Computed values

formula & space group & method & density of states N(E) averaged over approximately EF ± 0.2 eV [states/eV per atom] \\
\hline
VRu3 & P63/mmc & r2SCAN meta-GGA & 1.322 \\
ordered Sc₂In₀.₅Ga₀.₅C & P6̄m2, No. 187 & r2SCAN+SOC & 0.453 \\